Calculated properties

Na1 Sb1 Te2 (C2/c, monoclinic) by r²SCAN (remark: doubtful: it includes the strain energy of another functional's geometry) => formation energy -0.52 eV per atom
Al2 C1 Cr5 N2 (R-3m, rhombohedral), ferromagnetic by HSE06 (remark: doubtful: it includes the strain energy of another functional's geometry) => formation energy -0.10 eV per atom